Calculated properties

At the GFN1-xTB (tight binding) level, SnGe3 in P3m1, #156 (+1% uniaxial strain along [0001], other dimensions held) shows an energy relative to the unstrained cell of 0.889 meV/atom and a uniaxial stress, positive in tension of 1.066 GPa. According to PET-MAD-S 1.6 (machine-learned potential), NbNi3 in Pmmn (-1% biaxial strain in the (001) plane) has an energy relative to the unstrained cell of 2.636 meV/atom and a mean in-plane stress, positive in tension of -3.587 GPa. According to PET-MAD-S 1.6 (machine-learned potential), a sheet of GeTe (+2% biaxial strain in its plane) has an energy relative to the unstrained cell of 4.882 meV/atom and a mean in-plane stress, positive in tension of 0.776 N/m. At the DFT (PBE) level, a sheet of InGaSe2 (+1.2% biaxial strain in its plane) shows an energy relative to the unstrained cell of 2.126 meV/atom and a mean in-plane stress, positive in tension of 0.825 N/m. According to rigid-ion Morse (force field), SnGe3O8 in C2/m, #12 (+1% biaxial strain in the (001) plane, other dimensions held) has an energy relative to the unstrained cell of 3.803 meV/atom and a mean in-plane stress, positive in tension of 5.975 GPa. At the GFN1-xTB (tight binding) level, Sn5GeSi10 in P2, #3 (+2% biaxial strain in the (100) plane, other dimensions held) shows an energy relative to the unstrained cell of 9.088 meV/atom and a mean in-plane stress, positive in tension of 2.882 GPa. At the DFT (PBE) level, cubic KNbO3 (-1.5% biaxial strain in the (110) plane) shows an energy relative to the unstrained cell of 7.341 meV/atom and a mean in-plane stress, positive in tension of -5.707 GPa. According to PET-MAD-S 1.6 (machine-learned potential), CdZnSeTe in R3m (+1% uniaxial strain along [1-100]) has an energy relative to the unstrained cell of 0.419 meV/atom and a uniaxial stress, positive in tension of 0.504 GPa. At the DFT (r2SCAN) level, HfZr2TiO8 in I-42m, #121 (+3% uniaxial strain along [100], other dimensions held) shows an energy relative to the unstrained cell of 11.86 meV/atom and a uniaxial stress, positive in tension of 11.68 GPa. At the DFT (PBEsol) level, wurtzite GaN in P6_3mc, #186 (+2.4% biaxial strain in the (11-20) plane) shows an energy relative to the unstrained cell of 14.17 meV/atom. According to DFT (PBE), CdZn2S3 in I-4m2, #119 (-2% biaxial strain in the (001) plane) has an energy relative to the unstrained cell of 4.174 meV/atom and a mean in-plane stress, positive in tension of -1.526 GPa. According to Stillinger-Weber (force field), Cd3ZnTe2Se2 in Amm2, #38 (-3.6% uniaxial strain along [001], other dimensions held) has an energy relative to the unstrained cell of 9.735 meV/atom and a uniaxial stress, positive in tension of -3.013 GPa.